{"formula": "Al3As2Sb", "sg": "#186", "xc": "PET-OMat-S (machine-learned potential)", "remark": "without LO-TO splitting", "maximum zone-center phonon frequency (no LO-TO splitting) [1/cm]": 365}
{"formula": "Ag2CdSnTe3Se", "sg": "#8", "xc": "DFT-PBEsol", "remark": "without LO-TO splitting", "maximum zone-center phonon frequency (no LO-TO splitting) [1/cm]": 200}
{"formula": "V3W5", "sg": "#229", "xc": "r2SCAN+rVV10", "atomic volume [Å^3/atom]": 15}
{"formula": "YAgSSe", "sg": "#35", "case": "uniaxial strain ∥ [010]: +2.25%, transverse dimensions constant", "xc": "vdW-DF-cx", "theoretical Eg^dir [eV]": 0.922}
{"formula": "CaNi2Cd", "sg": "#166", "case": "constrained to the BaNi2Cd lattice", "xc": "DFT (r2SCAN)", "nearest-neighbor distance averaged over all atoms [Å]": 2.648, "Ca-site bond length averaged over the 2 nearest neighbours [Å]": 2.886}
{"formula": "IrCo3Si4", "sg": "#146", "xc": "DFT-PBEsol", "theoretical electronic band gap [eV]": 0.0}
{"formula": "ScZr2N3", "sg": "#164", "xc": "DFT-PBEsol", "E_f [eV/atom]": -2.0}
{"formula": "SrIrGe2", "sg": "#166", "xc": "DFT (LDA)", "E_f [eV/atom]": -0.6}
{"formula": "Pd8Ag", "sg": "#139", "xc": "SevenNet-l3i5 (machine-learned potential)", "Voigt–Reuss–Hill shear modulus [GPa]": 46.91, "VRH-averaged elastic modulus E [GPa]": 128.1, "C11 [GPa]": 241.6, "C12 [GPa]": 92.42, "C13 [GPa]": 141.6, "C33 [GPa]": 190.2}
{"formula": "GaAsO4", "sg": "#82", "xc": "DFT-PBEsol", "orientationally averaged refractive index in the long-wavelength limit": 1.670, "optical anisotropy Δn (ne − no)": 0.014}
{"formula": "Al4As3Sb", "sg": "Pmm2", "case": "at 4.5 GPa", "xc": "DFT (r2SCAN)", "remark": "without LO-TO splitting", "maximum zone-center phonon frequency (no LO-TO splitting) [1/cm]": 401}
{"formula": "Ac4SeS3Te2", "sg": "#8", "xc": "DFT-PBEsol", "atomic volume [Å^3/atom]": 33}
{"formula": "Co2NiSi3", "sg": "#12", "xc": "DFT-PBEsol", "E_f [eV/atom]": -0.5}
{"formula": "Ta4GeSi", "sg": "#97", "xc": "DFT (r2SCAN)", "ρab (phonon-limited, 300 K) [μΩ cm]": 52.61, "c-axis ρe-ph at 300 K [μΩ cm]": 34.00, "λep": 0.491, "conduction-electron mean free path at 300 K [nm]": 4.071}
{"formula": "CsLi2Sb", "sg": "#166", "xc": "PET-MAD-S 1.6 (machine-learned potential)", "Voigt–Reuss–Hill shear modulus [GPa]": 12.22, "VRH-averaged elastic modulus E [GPa]": 29.73, "C11 [GPa]": 57.53, "C12 [GPa]": 7.58, "C13 [GPa]": 2.02, "C33 [GPa]": 29.01}
{"formula": "AlNb2B6", "sg": "P6/mmm", "xc": "r2SCAN+rVV10", "E_f [eV/atom]": -0.5}
{"formula": "In3P2As", "sg": "#156", "xc": "DFT-PBEsol", "remark": "doubtful: the gap is so narrow that the bands may be crossed or inverted", "theoretical electronic band gap [eV]": 0.1}
{"formula": "alpha-cristobalite GeO2", "sg": "P41212", "experiment": "GeO2 (rutile, P42/mnm): band gap 4.68 eV", "xc": "optB86b-vdW", "theoretical Eg^dir [eV]": 3.509}
{"formula": "La4CS2", "sg": "#65", "xc": "SevenNet-l3i5 (machine-learned potential)", "Voigt–Reuss–Hill shear modulus [GPa]": 26.04, "VRH-averaged elastic modulus E [GPa]": 67.57, "Poisson's ratio (Voigt–Reuss–Hill average)": 0.298, "longitudinal sound velocity vl (polycrystalline) [km s⁻¹]": 4.119, "polycrystalline shear wave velocity [km s⁻¹]": 2.211, "Debye temperature derived from elastic moduli [K]": 241.7}
{"formula": "KAlSi", "sg": "#187", "xc": "DFT (r2SCAN)", "remark": "doubtful: two programs disagree under PBEsol", "nearest-neighbor distance averaged over all atoms [Å]": 2.852, "lattice parameter a [Å]": 4.224, "Al-site bond length averaged over the 3 nearest neighbours [Å]": 2.439}
{"formula": "HfZrMn4", "sg": "#216", "case": "under uniaxial strain of +1% in the [110] direction", "xc": "PBEsol+SOC", "magnetic moment [μB/atom]": 0.5}
{"formula": "A15 V3Au", "case": "+2.4% (001) biaxial strain", "xc": "MACE-MPA-0 (machine-learned potential)", "remark": "without LO-TO splitting", "maximum zone-center phonon frequency (no LO-TO splitting) [1/cm]": 203}
{"formula": "KMg4SbBi2", "sg": "#123", "xc": "DFT-PBEsol", "C13 [GPa]": 10.78, "C33 [GPa]": 38.12, "C44 [GPa]": 2.62, "Poisson's ratio (Voigt–Reuss–Hill average)": 0.336}
{"formula": "Hg4MgSe2Te3", "sg": "#44", "xc": "PET-OMat-S (machine-learned potential)", "Voigt–Reuss–Hill shear modulus [GPa]": 13.85, "VRH-averaged elastic modulus E [GPa]": 36.84, "Poisson's ratio (Voigt–Reuss–Hill average)": 0.330, "longitudinal sound velocity vl (polycrystalline) [km s⁻¹]": 2.846, "polycrystalline shear wave velocity [km s⁻¹]": 1.434, "Debye temperature derived from elastic moduli [K]": 148.2}
{"formula": "anatase-type TaNO", "xc": "hybrid DFT (HSE06)", "remark": "doubtful: it includes the strain energy of another functional's geometry", "E_f [eV/atom]": -2.0}
{"formula": "NbPt2Se4Te2", "sg": "C2/m", "xc": "DFT-PBEsol", "remark": "doubtful: it includes the strain energy of another functional's geometry", "E_f [eV/atom]": -0.3}
{"formula": "LaYSc2Sb2", "sg": "#74", "xc": "rev-vdW-DF2", "density of states within about 0.4 eV of the Fermi energy [states/eV per atom]": 1.061}
{"formula": "KAg2SbSe4", "sg": "#121", "case": "-1% (100) biaxial strain", "xc": "r2SCAN-L", "atomic volume [Å^3/atom]": 29}
{"formula": "AuCu2PSe4", "sg": "I-42m", "xc": "hybrid DFT (HSE06)", "atomic volume [Å^3/atom]": 22}
{"formula": "Sc3InO", "sg": "#47", "xc": "DFT-PBEsol", "longitudinal sound velocity vl (polycrystalline) [km s⁻¹]": 5.717, "polycrystalline shear wave velocity [km s⁻¹]": 3.198, "Debye temperature derived from elastic moduli [K]": 408.2}
{"formula": "CaLa2Ru", "sg": "#166", "xc": "r2SCAN+rVV10", "theoretical electronic band gap [eV]": 0.0}
{"formula": "Co2PtNiAlSi", "sg": "I212121", "xc": "DFT-PBEsol", "remark": "without LO-TO splitting", "maximum zone-center phonon frequency (no LO-TO splitting) [1/cm]": 436}